First-principles data

With r2SCANh, we obtain for AgBa₂O₃ (space group Immm) a magnetic moment of 0.0 μ_B/atom.
Calculations on the Ga₃Sb₃Ti₁₀(0001) surface (space group P6̄2m) with r2SCAN yield a surface formation energy of 1.5 J m⁻².
Calculations on In₂SSe₂ (space group R3m) with r2SCAN yield a magnetic moment of 0.0 μ_B/atom.
With diffusion Monte Carlo on cohesion (with LDA's fixed nodes, against r2SCAN+rVV10), we obtain for Y2Se3 (space group Fddd) a change in cohesive energy on going from DFT to diffusion QMC of 0.02 eV/atom.